DFT results

1. TiSTe [Aem2]: r2SCAN+rVV10 cell volume per atom 24.2 Å³/atom
2. Hf3Pd [Pm-3n]: HSE03 density of states N(E) averaged over approximately EF ± 0.2 eV 0.892 states/eV per atom
3. PdInSn [R3m], fixed AgInSn cell: GGA-PBEsol density of states N(E) averaged over approximately EF ± 0.2 eV 0.430 states/eV per atom, ⟨vF⟩ 7.755 10⁵ m/s
4. Hg3SSe2 [P3m1]: r²SCAN cell volume per atom 28.5 Å³/atom
5. CuTlTe2 [P-4m2]: BEEF-vdW bulk modulus B0 33 GPa
6. LaLuO3 [Pm-3m]: GGA-PBEsol cell volume per atom 14.8 Å³/atom
7. MgZn2WN4 [I-42m]: BLYP calculated Eg 2.26 eV
8. ZnGeF6 [P-31c]: AM05 (remark: doubtful) hole effective mass mh* harmonically averaged over directions 4.567 m0